First-principles data

Compound & Space group & System & Method & Density of states within about 0.2 eV of the Fermi level [states/eV per atom] \\
\hline
TiSn$_{2}$Se$_{6}$ & C2/m & sheet, 1 layer & PBE+D3(BJ) & 0.238 \\